ωB97X-D3(BJ) gives the transition state for the gas-phase ligand-exchange reaction ReCl5 + Si2H6 → ReHCl4 + SiH3SiH2Cl (S = 1 pathway) a forming Si–Cl bond length of 2.41 angstrom and a MBO of the forming Si–Cl bond of 0.56.
HSE06 (partly with r2SCAN force constants) + T-matrix and Boltzmann transport predicts that an interstitial Na atom (Na_i) in wurtzite AlN (P63mc) (direction-averaged, q = +1, n_def = 1e20 cm⁻³, carrier-phonon scattering not included) (remark: the same calculation in r2SCAN missed its lab check on dopants that give free carriers; the defect's scattering is probably a little low) has a κ_L (300 K, massless defect, IFC perturbation only) of 227 W m-1 K-1.
r2SCAN+rVV10 predicts that one Mo atom on defect-free freestanding single-layer 1T-TiS2 (remark: this method missed its lab check) has an E_bind at the most favourable binding site, free-atom reference, positive when bound of 4.56 eV, an E_TS − E_free atom for penetration through the sheet of -2.75 eV, an adsorption energy at the most stable site relative to bulk Mo, negative if more stable than the bulk of 1.44 eV and an E_TS for penetration vs. bulk Mo of 3.25 eV.
transition-state theory on r2SCAN+rVV10 (no better than guessing on published processes) gives the initial uptake of HfCl4 after the inhibitor pyridine (100 Pa; a full layer wherever it stays) on pair of bare Cu(111) and, as its reference, amorphous TiO2 with 4.1 OH/nm² (P_prec = 10 Pa) (remark: this method missed its lab check on sticking probabilities; first steps on ideal surfaces, not a film's selectivity; one patch of a glass that a learned potential made; the limits are for a further step that takes 1 s or no time; this approach missed its lab check on selectivity; uptake on Cu(111) is rough; uptake on TiO2 may be too high) a lower limit of the common logarithm of the Cu(111)-to-TiO2 uptake-rate ratio at 150 °C of -20.7, a lower limit of the common logarithm of the Cu(111)-to-TiO2 uptake-rate ratio at 250 °C of -19.8, a lower limit of the common logarithm of the Cu(111)-to-TiO2 uptake-rate ratio at 350 °C of -7.2, an upper end of the range of log10(rate on Cu(111) / rate on TiO2) for uptake at 150 °C of -10.7, an upper end of the range of log10(rate on Cu(111) / rate on TiO2) for uptake at 250 °C of -9.4 and an upper end of the range of log10(rate on Cu(111) / rate on TiO2) for uptake at 350 °C of 0.0.
r2SCAN+rVV10 predicts that HfCl4 adsorbed on fluorinated MgO(111), with 13.1 bridging F per nm² (adsorbed as the whole molecule, 1.09 per square nanometre) has an adsorbate net charge from Bader analysis of 0.03 e and a vacuum energy level shift on adsorption of 0.06 eV.
HSE06 predicts that a C dangling bond (backed by three Si) with added F near the interface of SiO2 on the polar faces of 4H-SiC (model 3) (0.9 Å into the 4H-SiC from interface 2, the C face, (000-1), of 4H-SiC against SiO2) (remark: one site in one model; a lower structure may be missing; a nearby site is lower; a lower state of another sort isn't counted; includes a wider rearrangement of the stack; this method missed its lab check) has an ε(0/-2) − E_VBM, 4H-SiC of 3.01 eV.
harmonic transition-state theory on r2SCAN+rVV10//rev-vdW-DF2 predicts that the reaction CNH2* → CNH* + H* on Al/Ir-terminated IrAl(110) (remark: the same calculation in rev-vdW-DF2 missed its lab check on barriers) has a log10 k_fwd (s⁻¹) at 200 °C of 0.4, a log10 k_fwd (s⁻¹) at 300 °C of 2.6, a log10 k_fwd (s⁻¹) at 400 °C of 4.1 and a log10 of the backward rate constant in site⁻¹ s⁻¹ at 300 °C and unit coverages of -1.7.
r2SCAN+rVV10 predicts that the reaction Si-O + NH3 → Si-NH2 + H-O of one molecule with one Si-O bond in amorphous silicon oxycarbide with 9% C and no H (modelled as Si42C10O64) (at one 1.61 Å bond picked as typical, with the attacked Si bonded to 4 O, and the leaving O to 2 Si at an angle of 122° to the bond, in the product) (remark: the glass is a bond-switching model; other bonds change too) has a net atomic charge on the attacked Si (Bader) of 3.18 e, a Bader charge on the leaving O atom of -1.47 e, a net Bader charge on the reacting molecule's N of -1.70 e and a Bader charge on the transferred H atom of 0.65 e.
scalar-relativistic Hartree-Fock predicts that a free pair of neutral palladium and xenon atoms (collision: head-on, energy: CM frame, electronic state: lowest found) (remark: not checked against measurements) has an internuclear separation at closest approach for E = 1 eV of 2.308 angstrom, an internuclear separation at closest approach for E = 3 eV of 2.058 angstrom, an internuclear separation at closest approach for E = 10 eV of 1.781 angstrom, an internuclear separation at closest approach for E = 30 eV of 1.520 angstrom, an internuclear separation at closest approach for E = 100 eV of 1.237 angstrom and an internuclear separation at closest approach for E = 300 eV of 0.992 angstrom.
r2SCAN+rVV10 predicts that the reaction [C5H3N]H* + RuO4 → [C5H3N]ORuO2(OH)* at a full inhibitor layer of pyridine (bound by pyridine → C5H4N* + ½ H2; 4.7 per nm²) on bare Cu(111) (1.48 nm² cell) (remark: not checked against measurements) has a transition-state energy referenced to the reactants at infinite separation of -0.90 eV, an E_a from the adsorbed state of 1.81 eV and a reaction energy from the separated reactants to the adsorbed products of -2.47 eV.
PBEsol ΔSCF on r2SCAN geometries predicts that an interstitial F atom adjacent to a F atom occupying a C lattice site (F_i–F_C) in 4H-SiC (4H polytype, charge 0, on the C site with 4 Si at 1.89 Å, atom: Si with 1 F at 1.74 Å and 3 C at 1.83 to 1.85 Å, 1.7 Å from the defect) (remark: such values missed their lab check; the frozen core may make Si's shifts 10 to 20% too large; less sure, as charge may have moved towards the hole) has a Si 2p BE shift referenced to the same crystallographic site in the pristine host of 0.39 eV and a ΔE_B(Si 2p) relative to the perfect-crystal Si site average of 0.37 eV.
r²SCAN gives an O atom (bonded to 1 In, 1 Ga and 1 Zn; 3.69 Å from the defect) at an O vacancy (charge +2; the missing O was bonded to 1 In, 1 Ga and 1 Zn; nearest metals In at 2.5 Å, Zn at 2.7 Å, Ga at 2.8 Å, Zn at 3.0 Å and In at 3.1 Å) in low-density amorphous InGaZnO4 (5.24 g/cm³) (remark: not checked against measurements; a learned potential made the glass; without the cell's charged background, about 0.2 eV higher per unit of positive charge; with the core hole its sign may differ) an initial-state contribution to the O 1s binding energy shift from the average over O atoms in the defect-free film of 0.34 eV and a defect-induced initial-state shift in the O 1s binding energy of the same atom of -0.05 eV.